First-principles data

When Mn_i in GeAsSe [No. 52] is calculated with r2SCAN+rVV10 (remark: this charge state isn't settled), the distance from the Mn atom to its nearest neighbour, Se (charge -2) is 2.44 Å.